DFT results

GGA-PBEsol predicts that a neutral sulfur-site vacancy in ordered AgGa0.5Al0.5S2 (space group I-4) (32-atom simulation cell) has a mean radial shift ⟨Δr⟩ of the defect's first neighbours (negative if inward) of -0.617 Å and a displacement d_max of the most displaced host atom of 1.078 Å. r²SCAN gives a neutral arsenic-site vacancy in ThCr2Si2-type BaPd2As2 (25-atom simulation cell) a mean radial shift ⟨Δr⟩ of the defect's first neighbours (negative if inward) of 0.504 Å and a displacement d_max of the most displaced host atom of 0.621 Å. GGA-PBEsol gives a neutral antimony-site vacancy (5-fold site) in CsSb2Se4 (space group P-1) (28-atom simulation cell) a mean radial shift ⟨Δr⟩ of the defect's first neighbours (negative if inward) of -0.204 Å and a displacement d_max of the most displaced host atom of 1.003 Å. GGA-PBE predicts that a neutral silicon-on-germanium antisite defect (site 1 of 2) in ordered Ge0.5Si0.5O2 (space group Cc) (24-atom simulation cell) has a mean radial shift ⟨Δr⟩ of the defect's first neighbours (negative if inward) of -0.135 Å and a displacement d_max of the most displaced host atom of 0.222 Å. r²SCAN gives a neutral zirconium-on-iridium antisite defect in Zr2Ir (space group I4/mcm) (24-atom simulation cell) a mean radial shift ⟨Δr⟩ of the defect's first neighbours (negative if inward) of 0.076 Å and a displacement d_max of the most displaced host atom of 0.089 Å. GGA-PBEsol predicts that a neutral silicon-site vacancy (next to 2 Co and 2 Ni) in Co3NiSi8 (space group Cmmm) (24-atom simulation cell) has a mean radial shift ⟨Δr⟩ of the defect's first neighbours (negative if inward) of 0.007 Å and a displacement d_max of the most displaced host atom of 0.033 Å. r²SCAN predicts that a neutral phosphorus-site vacancy (site 2 of 2) in ordered InP0.5As0.25Sb0.25 (space group R3m) (32-atom simulation cell) has a mean radial shift ⟨Δr⟩ of the defect's first neighbours (negative if inward) of -0.320 Å and a displacement d_max of the most displaced host atom of 1.208 Å. GGA-PBE predicts that a neutral In vacancy (site 3 of 4) in In2GaAs3 (space group Cm) (36-atom cell) has a mean radial shift ⟨Δr⟩ of the defect's first neighbours (negative if inward) of -0.307 Å and a displacement d_max of the most displaced host atom of 0.454 Å.